{"formula": "monoclinic AuAs4", "sg": "P21/c", "xc": "r²SCAN", "density [g/cm³]": 7.30, "energy above competing phases [meV/atom]": 46, "cohesive energy [eV/atom]": 2.96, "states at Fermi level [per eV per atom]": 0.27}
{"formula": "Hf2TiSi5As", "sg": "Pmmn", "xc": "r²SCAN", "density [g/cm³]": 7.10, "energy above competing phases [meV/atom]": 40, "cohesive energy [eV/atom]": 5.44, "states at Fermi level [per eV per atom]": 0.16}
{"formula": "rhombohedral ordered Mg0.8Hg0.2Cl2", "sg": "R-3m", "xc": "r2SCAN+rVV10", "density [g/cm³]": 3.17, "energy above competing phases [meV/atom]": 15, "cohesive energy [eV/atom]": 3.35}
{"formula": "rhombohedral NaTaO3 (sodium tantalate)", "sg": "R3c", "xc": "r²SCAN", "density [g/cm³]": 7.08, "energy above competing phases [meV/atom]": -52, "cohesive energy [eV/atom]": 6.39, "observed": "NaTaO3 (Pnma): density = 7.127 g/cm³ (single crystal)"}
{"formula": "tetragonal SnGaLiO4", "sg": "P4122", "xc": "r2SCAN+rVV10", "density [g/cm³]": 5.57, "energy above competing phases [meV/atom]": 35, "cohesive energy [eV/atom]": 4.88}
{"formula": "rhombohedral LaBa2N2", "sg": "R-3m", "xc": "r2SCAN+rVV10", "density [g/cm³]": 5.40, "energy above competing phases [meV/atom]": 15, "cohesive energy [eV/atom]": 4.66, "states at Fermi level [per eV per atom]": 0.43}
{"formula": "hexagonal InScS2", "sg": "P63/mmc", "xc": "r2SCAN+rVV10", "density [g/cm³]": 4.20, "energy above competing phases [meV/atom]": 38, "cohesive energy [eV/atom]": 4.78}
{"formula": "C15 Pt2Na", "xc": "r²SCAN", "density [g/cm³]": 12.98, "energy above competing phases [meV/atom]": -195, "cohesive energy [eV/atom]": 4.58, "states at Fermi level [per eV per atom]": 0.35}
{"formula": "tetragonal Sc3CO2", "sg": "I4/mmm", "xc": "r²SCAN", "density [g/cm³]": 4.27, "energy above competing phases [meV/atom]": 22, "cohesive energy [eV/atom]": 6.72, "states at Fermi level [per eV per atom]": 0.27}
{"formula": "tetragonal NiCuCsSe2", "sg": "I-4m2", "xc": "PBE", "density [g/cm³]": 5.64, "energy above competing phases [meV/atom]": 80, "cohesive energy [eV/atom]": 3.35, "states at Fermi level [per eV per atom]": 0.73}
{"formula": "MgPt8Ag", "sg": "C2/m", "xc": "PBE", "density [g/cm³]": 17.84, "energy above competing phases [meV/atom]": 35, "cohesive energy [eV/atom]": 5.07, "states at Fermi level [per eV per atom]": 1.04}
{"formula": "cubic barium stannate", "xc": "r²SCAN", "density [g/cm³]": 7.16, "energy above competing phases [meV/atom]": -36, "cohesive energy [eV/atom]": 5.23, "observed": "density = 7.23 g/cm³ (calculated from lattice parameter)"}